## antipolar orthorhombic Pbca Hf0.5Zr0.5O2 with a scandium cation fraction of 6.25% and a compensating oxygen-vacancy concentration of 1.56% of O sites, epitaxially strained to the (001) plane of the polar phase at -2% biaxial strain, in its own lowest-energy orientation, single Hf15Zr15Sc2O63 SQS
r2SCAN+rVV10 results
ECN(Sc): 6.3
d_mean(Sc), bond length: 2.141 Å
ECN(Hf): 6.8
d_mean(Hf), bond length: 2.131 Å
ECN(Zr): 6.7
d_mean(Zr), bond length: 2.143 Å